Simulation summary

Compound & Case & Method & Remark & Energy from the valence band maximum to the vacuum level (average of both surfaces) [eV] & Average electron affinity (EA) of the top and bottom surfaces [eV] & Theoretical energy gap (counting any surface states) [eV] \\
\hline
freestanding (111)-oriented nonpolar Pbcn HfO$_2$ thin film with a thickness of 5 cation layers & +1.5% biaxially strained bare slab, indexed to a 4.9 × 5.7 × 5.2 Å cell & one-shot HSE06 on r2SCAN+rVV10 orbitals and geometries & not checked against measurements; the k-mesh can miss a band edge & 7.69 & 2.04 & 5.65 \\
a free-standing (112) film of 4 cation layers cut from tetragonal (P42/nmc) ZrO2 & indexed on a 3.6 × 3.6 × 5.2 Å cell, bare & r2SCAN+rVV10 & not checked against measurements; the film left that phase as it relaxed, and what it became depends on the search; the k-mesh can miss a band edge & 5.74 & 1.98 & 3.75 \\